Computed values

At the r2SCAN level, AlCu₃Ag₄ in P3m1 shows a D(E) averaged from about 0.4 eV below to about 0.4 eV above E_F of 0.271 states/eV per atom. At the HSE03 level, neutral N at an interstitial site (Nᵢ) in ZnAu₁₁Ba in P1̄ (26 atoms per supercell) shows a D(E) averaged from about 0.4 eV below to about 0.4 eV above E_F of 0.254 states/eV per atom. At the r2SCAN+SOC level, a Sb-on-Ge substitution (SbGe) in In₄La₃Ge in I4/mcm (substituted fraction x = 1/4) shows a D(E) averaged from about 0.4 eV below to about 0.4 eV above E_F of 0.602 states/eV per atom. At the r2SCAN level, neutral H at an interstitial site (Hᵢ) in AgAu₅ in Amm2 (36 atoms per supercell) shows a D(E) averaged from about 0.4 eV below to about 0.4 eV above E_F of 0.271 states/eV per atom.